DFT results

surface reaction cyclo[CCH(O)CH2CH2CCHCHCH](a) → CHCHCCH(O)CH2CH2CCH(a) on the Rh(100) facet by r2SCAN+rVV10//rev-vdW-DF2 (remark: the same calculation in rev-vdW-DF2 missed its lab check) -> activation energy (E_a) relative to the adsorbed reactant state 0.81 eV
dissociation of adsorbed N2H4 into NH2NH* and H* on Ru(0001) bearing 1.3 hexafluoroacetylacetonate per nm², 1.59 nm² cell, hfac: hexafluoroacetylacetonate by RPBE//rev-vdW-DF2 -> activation energy (E_a) relative to the adsorbed reactant state 1.18 eV, reverse E_a relative to isolated adsorbed products 1.53 eV
reaction MoO2(acac)2* → MoO(acac)2* + O* on Mo(110) precovered with 9.1 CO per nm², 1.75 nm² cell, acac: acetylacetonate by RPBE//rev-vdW-DF2 (remark: the barrier may be too high, as the path starts above the reactants' lowest state; the reactant is unbound in this method, so this means little) -> activation energy (E_a) relative to the adsorbed reactant state 1.25 eV
reaction Ir(MeCp)(chd)* → Ir(cyclo[CH2CHCHCHCHCH])(MeCp)* + H* on Ir(211) precovered with 5.5 H per nm², 1.82 nm² cell, chd: 1,3-cyclohexadiene by rev-vdW-DF2 (remark: this method missed its lab check on clean surfaces' barriers; an adsorbate's ring lies on the surface, and has nearly left its metal) -> activation energy (E_a) relative to the adsorbed reactant state 0.50 eV